In₇As₅Sb₂ in C2/m, monoclinic, S dopant on a Sb site (S_Sb), site fraction 1/4
functional: r2SCAN-L
remark: doubtful: it includes the strain energy of another functional's geometry
substitution energy: -1.58 eV

YB₂C₂ in I4/mcm, tetragonal, Ta dopant on an Y site (Ta_Y), site fraction 1/8
functional: WC
remark: doubtful: it includes the strain energy of another functional's geometry
substitution energy: 3.65 eV

Mn₃SnN in Pm-3m, cubic, S dopant on a N site (S_N), site fraction 1/7
functional: LDA
remark: doubtful: it includes the strain energy of another functional's geometry
substitution energy: 2.59 eV

MoSn₂ in I4/mcm, tetragonal, Al dopant on a Sn site (Al_Sn), site fraction 1/16
functional: r²SCAN
substitution energy: 0.19 eV